First-principles data

| Formula | Symmetry | Theory | Remark | Enthalpy of mixing ΔH_mix from the Cm end members Ta₂Nb₄AsP₅ and Ta₂V₄AsP₅ [meV/atom] |
|---|---|---|---|---|
| monoclinic ordered TaNbVAs₀.₅P₂.₅ | Cm | HSE06 | doubtful: it includes the strain energy of another functional's geometry | 16.97 |